DFT results

At the PBEsol level, trigonal Co6Pd (space group P-3m1, no. 164) (+1.5% equibiaxial strain in (0001)) (remark: doubtful) shows a magnetic moment of 1.44 μB/atom.
At the PBE level, MgCuO2 (space group Pm) shows a magnetic moment of 0.17 μB/atom.
According to AM05, trigonal PdAu6CoIn2 (space group P3m1, no. 156) (remark: not the ground state) has a magnetic moment of 0.17 μB/atom.
At the r2SCAN level, tetragonal MnAs2O4 (space group P42/mbc, no. 135) shows a magnetic moment of 0.00 μB/atom.
According to revTPSS, tetragonal MnFeNi6 (space group P4/mmm, no. 123) has a magnetic moment of 1.27 μB/atom.
At the RPBE level, orthorhombic TiMn5Sn2 (space group Amm2, no. 38) (remark: doubtful) shows a magnetic moment of 1.24 μB/atom.
At the WC level, orthorhombic FeCo3 (space group Pmmm, no. 47) shows a magnetic moment of 1.81 μB/atom.
At the AM05 level, trigonal Co3Cu2 (space group P3m1, no. 156) (+2% equibiaxial strain in (0001)) shows a magnetic moment of 1.01 μB/atom.